Calculated properties

[LDA] ordered In0.625Ga0.375Te [C2, monoclinic]: computed band gap = 0.00 eV
[PBEsol+D3(BJ)] Li4Mg4As3P [P-43m] (remark: doubtful: it includes the strain energy of another functional's geometry): energy of formation = -0.75 eV per atom
[HSE06] B1 MgO (001), 12.6 Å thick: ionization potential = 6.37 eV [experiment: MgO (Fm-3m): ionisation energy 6.7 eV (MIES)]
[GGA-PBEsol] AgAlS2 (11-20) [P3m1, trigonal], 12.2 Å thick: mean distance to the nearest neighbour = 2.336 Å, distance between the film's outermost nuclei = 11.03 Å, shortest distance between two atoms = 2.255 Å
[r2SCAN+D3(BJ)] MgSiO3 (100) [C2/m, monoclinic], 20.7 Å thick: electron affinity = 2.83 eV
[rev-vdW-DF2] YAl2N3 (110) [Cmc2_1, orthorhombic], 15.0 Å thick: ionization potential = 4.01 eV
[rSCAN] InGaN2, (010) film, about 12 Å thick (on the ordered crystal's own axes), with Y for the outermost In: ionization potential = 3.13 eV
[revTPSS] ordered InTe0.5Se0.5 [C2/m, monoclinic], 2D form, 2-layer: ionization potential = 5.16 eV
[GGA-PBEsol] ordered Ga0.5Al1.5O3 [R3, rhombohedral], Pb-on-Al substitution (site 2 of 3), 1/12 substitution: net spin moment of the cell = 0.993 μB, largest spin moment on one atom = 0.270 μB
[GGA-PBEsol] RbFe2As2 [I4/mmm, tetragonal], K-on-Rb substitution, 1/5 substitution: density of states within about 0.4 eV of the Fermi level = 0.779 states/eV per atom, spin polarisation near the Fermi level = -54.35 %, net spin moment of the cell = 7.029 μB, largest spin moment on one atom = 1.196 μB
[MACE-MPA-0 (machine-learned potential)] ordered Hf0.5Zr0.5C [R-3m, rhombohedral], B-on-C substitution, 1/14 substitution: substitution energy = 1.37 eV
[LDA] TiO2, (110)-oriented film, ca. 13 Å thick: ionization potential = 7.71 eV
[rSCAN] beta-cristobalite SiO2 (110) [I-42d, tetragonal], 8.8 Å thick (remark: doubtful: it includes the strain energy of another functional's geometry): surface energy = 2.18 J/m² [experiment: SiO2 (phase not stated): mean surface energy 0.307 J/m² (silica)]
[PBE+D3] CaBe2Ge2 [P4/nmm]: density of states within about 0.4 eV of the Fermi level = 0.141 states/eV per atom
[PBE0] Fe2TeSO8F2 [C2, monoclinic] (remark: not the ground state): largest spin moment on one atom = 4.085 μB
[rev-vdW-DF2] MgAg2Al (110) [Fm-3m, cubic], 4.6 Å thick (remark: doubtful: it includes the strain energy of another functional's geometry): surface energy = 0.91 J/m²